First-principles data

According to WC, TiTa2Co9 (P4/mmm) (at 7.5 GPa) has a density of states within about 0.4 eV of the Fermi level of 1.066 states/eV per atom.

According to DFT-PBE, Cd5Pb3Te8 (Cm) (in the Cd5Hg3Te8 lattice) has an electron effective mass of 0.30 m_e.

At the DFT-PBE level, Na2BaSi4 (Ima2) (remark: without LO-TO splitting) shows a highest zone-center phonon of 480 cm-1.

According to DFT (r2SCAN), Mg3CuO4 (Pm-3m) (-1% biaxial strain in the (001) plane) has a density of states within about 0.2 eV of the Fermi level of 0.167 states/eV per atom, an energy relative to the unstrained cell of 2.226 meV/atom and a mean in-plane stress, positive in tension of -3.483 GPa.

At the DFT-PBEsol level, TiVO4 (I-4m2) (+0.75% (110) biaxial strain) shows a volume of 11 Å³/atom.

At the DFT-PBE level, hcp elemental magnesium (P63/mmc) (-1.5% (10-10) biaxial strain) shows a lowest optical phonon at the zone centre (negative if imaginary) of 145.8 cm⁻¹.

According to DFT-PBEsol, Ti4PdPt3Ge4 (P-43m) (remark: doubtful) has a static dielectric constant of 24.

According to DFT-PBEsol, CdZnGe4O10 (Amm2) has an electron effective mass of 0.21 m_e.